First-principles data

orthorhombic TlRhPaS3 (Cmcm) | r2SCAN | electronic density of states N(EF) with SO coupling 0.16 per eV per atom
rhombohedral Sc4PdPt2Zn (R-3m) | r2SCAN | electronic density of states N(EF) with SO coupling 0.58 per eV per atom
ZrTaRu2Si2 (Pm) | r2SCAN | electronic density of states N(EF) with SO coupling 0.45 per eV per atom | cohesive energy with SOC 6.60 eV per atom
orthorhombic CrUSe3 (Pnma) | r2SCAN | electronic density of states N(EF) with SO coupling 0.49 per eV per atom
TbPtSn (P-62m) | r2SCAN | electronic density of states N(EF) with SO coupling 0.29 per eV per atom
LiTaIr2 (Fm-3m) | r2SCAN | electronic density of states N(EF) with SO coupling 0.04 per eV per atom | cohesive energy with SOC 6.14 eV per atom
orthorhombic SrCaPdAu (Amm2) | r2SCAN | electronic density of states N(EF) with SO coupling 0.39 per eV per atom
orthorhombic In3Sb (Pmmm) | r2SCAN+rVV10 | electronic density of states N(EF) with SO coupling 0.39 per eV per atom